## HfMnAs [Pnma]
r²SCAN results
heat of formation: -0.76 eV/atom

## monoclinic V2InCl6 [P2/m, monoclinic], face: (0 0 1)
r2SCAN+rVV10 results
Wulff shape flatness: 2.91

## Cs5RbPtTe2 [Amm2]
r²SCAN results
ε_elec from r2SCAN: 4.32

## cubic SnAuLi2 [F-43m, cubic]
r²SCAN results
D_calc: 8.05 g/cm^3
energy of cohesion: 3.01 eV/atom
total DOS at the Fermi energy: 0.245 per eV per atom

## monoclinic ZrSc3O6 (20-1) surface [P2_1/m, monoclinic]
r²SCAN results
surface energy: 1.42 J/m²

## monoclinic Sc2GdRb3O6 [C2/m, monoclinic]
r²SCAN results
D_calc: 5.31 g/cm^3
energy relative to competing phases: 19 meV per atom
energy of cohesion: 5.51 eV/atom

## trigonal Hg2Ta7C6 [P-3m1, trigonal]
r²SCAN results
D_calc: 14.85 g/cm^3
energy relative to competing phases: 71 meV per atom
energy of cohesion: 7.37 eV/atom
total DOS at the Fermi energy: 0.35 per eV per atom

## tetragonal AuCu16B15S32 [P-4, tetragonal]
r2SCANh results
mean atomic volume: 14.4 Å3/atom